| Formula | Space group | experiment | Method | Shear modulus G [GPa] | Young's modulus (Y) [GPa] |
|---|---|---|---|---|---|
| Li6Ca14P6SI14 | P-3, trigonal | - | DFT (r2SCAN) | 19 | 48 |
| Y2Mn4C5 | C2/m, monoclinic | - | DFT (r2SCAN) | 90 | 223 |
| ThGaSi | I41md, tetragonal | - | DFT (r2SCAN) | 42 | 111 |
| VSbO4 | I41md, tetragonal | - | r2SCAN+U | 109 | 281 |
| RbSrI3 | Cmcm, orthorhombic | - | DFT (r2SCAN) | 6 | 16 |
| CrB | Cmcm | - | DFT (r2SCAN) | 239.6 | 562 |
| Ba2Sr2Ag2PbBi2Te6 | R-3m, rhombohedral | - | r2SCAN+rVV10 | 15 | 40 |
| Na2Cu2F7 | Imma, orthorhombic | - | r2SCAN+U | 31 | 81 |
| Zr2TiBi | I4/mcm, tetragonal | - | DFT (r2SCAN) | 49 | 125 |
| PaSc2C2 | P-3m1 | - | DFT (r2SCAN) | 51 | 129 |
| Rb2PdCr2Te4 | Pm, monoclinic | - | r2SCAN+rVV10 | 18 | 47 |
| Mn3WO6 | Pc | - | r2SCAN+U | 60 | 158 |
| SrCdI4 | Cmcm | - | r2SCAN+rVV10 | 5 | 13 |
| TlCu3Ti2S5 | P-6m2 | - | DFT (r2SCAN) | 21 | 55 |
| W3Ni3BP2 | P-62m | - | DFT (r2SCAN) | 107 | 286 |
| Mn4Co | R-3m, rhombohedral | - | DFT (r2SCAN) | 48 | 123 |
| ZnGa2SiAs4 | I-42m, tetragonal | - | DFT (r2SCAN) | 48 | 119 |
| Ba5(BO3)3Cl | C2221, orthorhombic | - | DFT (r2SCAN) | 24 | 64 |
| V2Mn3Al | P-3m1, trigonal | - | DFT (r2SCAN) | 85 | 197 |
| CaCO3 | P63/mmc, hexagonal | CaCO3 (R-3c): Young's modulus 88.3 GPa (polycrystal, 298 K, pressed powder compact, extrapolated to zero porosity, four-point beam flexure); CaCO3 (calcite, R-3c): shear modulus 32 GPa | DFT (r2SCAN) | 18 | 50 |
| YTh3Cr8Al6C6 | Cm, monoclinic | - | DFT (r2SCAN) | 95 | 225 |
| Fe3NiPd4Al8 | Pm-3m, cubic | - | r2SCAN+rVV10 | 87 | 221 |
| La2Y2MnFe3O12 | P21/c, monoclinic | - | DFT (r2SCAN) | 67 | 177 |
| Y2ScZrO5N | P-6m2 | - | DFT (r2SCAN) | 77 | 200 |